First-principles data

LAK predicts that dolomite (C₂CaMgO₆) (remark: doubtful: it includes the strain energy of another functional's geometry) has an enthalpy of mixing ΔH_mix from the R-3c end members CaCO₃ and MgCO₃ of -7.463 meV atom⁻¹.